Calculated properties

Task: estimate the r2SCAN+rVV10 result for a top Ca atom (originally bonded to 7 F) carrying 1 HCOO (the surface has 1 F fewer) on CaF2(111) (1.52 nm² surface cell).
Answer: Bader charge of the Ca atom 1.68 e, total Bader charge of the ligands -0.85 e, outward displacement of the Ca atom 0.06 Å, length of the Ca atom's shortest bond to the surface 2.29 Å and number of the Ca atom's remaining bonds to the surface 6

Q: What does r²SCAN give for a Ca-on-Ga substitution in AlGa7As8 [F-43m, #216] (ordered-alloy host, Wyckoff position 24g, coordinated by 4 As atoms (mean bond length 2.46 Å))?
A: The Bader charge of the Ca atom (defect charge 0) is 1.41 e and the Bader charge of the Ca atom (defect charge -1) is 1.39 e.

Task: estimate the r2SCAN+rVV10 result for a top Ca atom (originally bonded to 5 O) carrying 2 HCOO (the surface has 2 H on its O atoms) on bare CaO(100) (1.37 nm² cell) (remark: a state may be metastable).
Answer: Bader charge of the Ca atom 1.57 e, total Bader charge of the ligands -1.73 e, outward displacement of the Ca atom 0.32 Å, length of the Ca atom's shortest bond to the surface 2.30 Å and number of the Ca atom's remaining bonds to the surface 5

Task: estimate the r2SCAN+rVV10 result for a Ca-on-In substitution in zincblende indium(III) antimonide.
Answer: Bader charge of the Ca atom (defect charge 0) 1.40 e and Bader charge of the Ca atom (defect charge -1) 1.38 e

Task: estimate the r2SCAN+rVV10 result for Ca on Cd's site in zinc-blende CdTe [F-43m].
Answer: Bader charge of the Ca atom (defect charge 0) 1.46 e